DFT results

Within DFT (PBE), the (11-20) surface plane of Ba2PtAuAs2 (P-6m2) (8.8 Å film) is found to have a work function of 3.36 eV.
Within optB88-vdW, BiSbSeTe2 (R3m) (remark: doubtful: it includes the strain energy of another functional's geometry) is found to have a formation energy of -0.19 eV per atom.
The (001) surface plane of wolframite InTaO4 (10.3 Å film) was studied in DFT (r2SCAN), where its calculated smallest direct gap equals 3.335 eV.
Within DFT (PBEsol), Na2CdCl4 (Pbam) is found to have a volume of 23.1 Å³ per atom.
Within DFT (PBE), the (11-20) surface plane of ilmenite-type KSbO3 (8.2 Å film) is found to have a surface energy of 0.59 J/m².
A (001) film of MgZnO2 (about 11 Å thick) was studied in hybrid DFT (HSE06), where its calculated band gap equals 2.98 eV.
Cd6Se5S (P31m) was studied in PBEsol+D3, where its volume equals 27.0 Å³ per atom.
A substitutional Ge impurity at the Si site (Ge_{Si}) (next to 2 Ni, 4 Pt and 5 Si) in PtNiSi2 (Pm) (16.7% Ge) was studied in r2SCAN+SOC, where its density of states within about 0.4 eV of the Fermi level equals 0.276 states/eV per atom.
A neutral Hf-on-Ge antisite defect (Hf_{Ge}) (site 2 of 2) in ordered Hf0.5Zr0.5GeO4 (C2) (24-atom cell) was studied in HSE06@PBE, where its calculated widest gap near the Fermi level equals 6.224 eV and its calculated gap between filled and empty levels equals 6.224 eV.
The (10-10) surface of wurtzite MgTe (P63mc) (12.0 Å film) was studied in DFT-LDA, where its ionization potential equals 6.15 eV.
A neutral Zn vacancy defect (Vac_{Zn}) in ordered Zn0.5Cd0.5Se (R3m) (28-atom cell) was studied in DFT (PBEsol), where its mean outward shift of the defect site's first shell of neighbours equals -0.082 Å and its largest shift of a host atom equals 0.271 Å.
The (001) surface plane of pyrite-type IrO2 (9.7 Å film) was studied in DFT (PBE), where its work function equals 5.50 eV.